ZnBeSi₂N₄ (I-4)
functional: r2SCAN
Vzz(Zn): 1.23 ×10²¹ V/m²
EFG asymmetry parameter η at the Zn site: 0.00
absolute value of eQV_zz/h at the zinc nucleus: 3.61 MHz
highest nuclear quadrupole resonance frequency of zinc: 1.08 MHz
Vzz(Be): 0.192 ×10²¹ V/m²
EFG asymmetry parameter η at the Be site: 0.00

Ba₄SnTeBr₂ (P2/m)
functional: r2SCAN+rVV10
Vzz(Sn): 3.82 ×10²¹ V/m²
EFG asymmetry parameter η at the Sn site: 0.57
Vzz(Te): 5.49 ×10²¹ V/m²
EFG asymmetry parameter η at the Te site: 0.87

NaYSiS₄ (P2₁)
functional: r2SCAN
Vzz(Na): 0.23 ×10²¹ V/m²
EFG asymmetry parameter η at the Na site: 0.25
absolute value of eQV_zz/h at the sodium nucleus: 0.588 MHz
highest nuclear quadrupole resonance frequency of sodium: 0.297 MHz
Vzz(Y): -3.89 ×10²¹ V/m²
EFG asymmetry parameter η at the Y site: 0.88

MnNi3 (Pmmn)
functional: r2SCAN
Vzz(Mn): -0.29 ×10²¹ V/m²
EFG asymmetry parameter η at the Mn site: 0.20
absolute value of eQV_zz/h at the manganese nucleus: 2.34 MHz
highest nuclear quadrupole resonance frequency of manganese: 0.696 MHz

NaHgRhF₆ (P-31c)
functional: r2SCAN
Vzz(F): 15.4 ×10²¹ V/m²
EFG asymmetry parameter η at the F site: 0.39

C8H5BrO4 (P-1)
functional: r2SCAN+rVV10
Vzz(Br): 81.7 ×10²¹ V/m²
EFG asymmetry parameter η at the Br site: 0.26
absolute value of eQV_zz/h at the bromine nucleus: 610 MHz
highest nuclear quadrupole resonance frequency of bromine: 308 MHz

ScNi5P (P4/mmm)
functional: r2SCAN
Vzz(Sc): 0.08 ×10²¹ V/m²
EFG asymmetry parameter η at the Sc site: 0.00
absolute value of eQV_zz/h at the scandium nucleus: 0.441 MHz
highest nuclear quadrupole resonance frequency of scandium: 0.094 MHz
Vzz(P): 2.33 ×10²¹ V/m²
EFG asymmetry parameter η at the P site: 0.00

geikielite (magnesium titanate) (R-3)
functional: r2SCAN
Vzz(Mg): 0.34 ×10²¹ V/m²
EFG asymmetry parameter η at the Mg site: 0.00
absolute value of eQV_zz/h at the magnesium nucleus: 1.65 MHz
highest nuclear quadrupole resonance frequency of magnesium: 0.495 MHz
Vzz(Ti): 2.98 ×10²¹ V/m²
EFG asymmetry parameter η at the Ti site: 0.00